Simulation summary

- Mg5 O6 Zn1 (#12): DFT (r2SCAN) average volume per atom 9.3 Å^3/atom
- Pb1 Se2 Sn1 (#123): PET-OMAD-S (machine-learned potential) average volume per atom 27.4 Å^3/atom